Calculated properties

With a mean-field microkinetic model on rev-vdW-DF2 (worse than guessing on published processes), we obtain for Ni thermal ALD process NiCl2/NH3/H2 on Ni(111) (doses: 10 Pa for 2 s then 100 Pa for 10 s then 100 Pa for 10 s, with 5 s purges) (remark: this model missed its lab check; depends on steps whose barriers are unknown; growth may be false or begin too cold, as the functionals may put it too far downhill; self-limited growth; growth may be false, as a reactant would probably just condense) a net Ni loading per cycle at T = 200 °C of 1.4 atoms/nm².

With a mean-field microkinetic model on optB88-vdW//rev-vdW-DF2 (worse than guessing on published processes), we obtain for thermal ALD of NiSi on Ni/Si-terminated NiSi(010) (axes b < a < c) from Ni(PF3)4, then SiH3CH3 (doses: 10 Pa for 2 s then 100 Pa for 10 s, with 5 s purges) (remark: this model missed its lab check; saturation is unsure, as dense layers rebuild the surface; no growth of NiSi, with solid C favoured; that may be false, as this functional puts deposition too far uphill) a net Ni loading per cycle at T = 200 °C of 0.00 atoms/nm², a net Si loading per cycle at T = 200 °C of 0.00 atoms/nm², a net Ni loading per cycle at T = 300 °C of 0.00 atoms/nm², a net Si loading per cycle at T = 300 °C of 0.00 atoms/nm², a net Ni loading per cycle at T = 400 °C of 0.00 atoms/nm² and a net Si loading per cycle at T = 400 °C of 0.00 atoms/nm².